Calculated properties

We ran DFT-PBEsol on BaIn2Ga2 in I4/mmm, #139 (at 2 GPa) and found that its lowest optical-branch frequency at the BZ center (negative for an imaginary mode) is 49.83 1/cm.